Calculated properties

DFT (r2SCAN) gives YPd5P2 [Immm, orthorhombic] a 4d-projected local density of states at the Fermi level per eV per yttrium atom of 0.47, a 4d-projected local density of states at the Fermi level per eV per palladium atom of 0.40 and a 3p-projected local density of states at the Fermi level per eV per phosphorus atom of 0.49.
DFT (r2SCAN) gives La2Zn4InGa3 [P-4m2, tetragonal] a 4p-projected local density of states at the Fermi level per eV per gallium atom of 0.29.
DFT (r2SCAN) gives Ag2CuGeSe4 [I-4, tetragonal] a 4d-projected local density of states at the Fermi level per eV per silver atom of 0.43, a 3d-projected local density of states at the Fermi level per eV per copper atom of 1.09, a 4s-projected local density of states at the Fermi level per eV per germanium atom of 0.012, a 4p-projected local density of states at the Fermi level per eV per germanium atom of 0.048 and a 4p-projected local density of states at the Fermi level per eV per selenium atom of 1.03.
DFT (r2SCAN) gives RhPt3Ge4 [Pm] a 4d-projected local density of states at the Fermi level per eV per rhodium atom of 0.42, a 5d-projected local density of states at the Fermi level per eV per platinum atom of 0.23, a 4s-projected local density of states at the Fermi level per eV per germanium atom of 0.066 and a 4p-projected local density of states at the Fermi level per eV per germanium atom of 0.16.
DFT (r2SCAN) predicts that BaAgGa2Sn [Imm2] has a 5d-projected local density of states at the Fermi level per eV per barium atom of 0.39, a 4d-projected local density of states at the Fermi level per eV per silver atom of 0.065, a 4s-projected local density of states at the Fermi level per eV per gallium atom of 0.073, a 4p-projected local density of states at the Fermi level per eV per gallium atom of 0.37, a 5s-projected local density of states at the Fermi level per eV per tin atom of 0.052 and a 5p-projected local density of states at the Fermi level per eV per tin atom of 0.41.
DFT (r2SCAN) gives CoNi5Ir2 [Pbam, orthorhombic] a 3d-projected local density of states at the Fermi level per eV per cobalt atom of 0.66, a 3d-projected local density of states at the Fermi level per eV per nickel atom of 0.91 and a 5d-projected local density of states at the Fermi level per eV per iridium atom of 1.03.
DFT (r2SCAN) gives CaFe2Si2 [I4/mmm, tetragonal] a 3d-projected local density of states at the Fermi level per eV per calcium atom of 0.17, a 3d-projected local density of states at the Fermi level per eV per iron atom of 0.59 and a 3p-projected local density of states at the Fermi level per eV per silicon atom of 0.15.
r2SCAN+rVV10 gives AuSiTe [Pnma] a 5d-projected local density of states at the Fermi level per eV per gold atom of 0.039, a 3p-projected local density of states at the Fermi level per eV per silicon atom of 0.18, a 5s-projected local density of states at the Fermi level per eV per tellurium atom of 0.003 and a 5p-projected local density of states at the Fermi level per eV per tellurium atom of 0.25.
DFT (r2SCAN) gives Nd2Zn5Pb [Cmcm, orthorhombic] a 5d-projected local density of states at the Fermi level per eV per neodymium atom of 0.89, a 3d-projected local density of states at the Fermi level per eV per zinc atom of 0.008, a 6s-projected local density of states at the Fermi level per eV per lead atom of 0.007 and a 6p-projected local density of states at the Fermi level per eV per lead atom of 0.19.
DFT (r2SCAN) predicts that Ti4CoRh [P4/mmm] has a 3d-projected local density of states at the Fermi level per eV per titanium atom of 0.60, a 3d-projected local density of states at the Fermi level per eV per cobalt atom of 0.30 and a 4d-projected local density of states at the Fermi level per eV per rhodium atom of 0.24.
DFT (r2SCAN) gives Hf4Mn2In5 [P2/m] a 5d-projected local density of states at the Fermi level per eV per hafnium atom of 0.56, a 3d-projected local density of states at the Fermi level per eV per manganese atom of 0.73, a 5s-projected local density of states at the Fermi level per eV per indium atom of 0.032 and a 5p-projected local density of states at the Fermi level per eV per indium atom of 0.21.
DFT (r2SCAN) predicts that Zr2AlN [R-3m, rhombohedral] has a 4d-projected local density of states at the Fermi level per eV per zirconium atom of 0.57, a 3p-projected local density of states at the Fermi level per eV per aluminum atom of 0.16 and a 2p-projected local density of states at the Fermi level per eV per nitrogen atom of 0.061.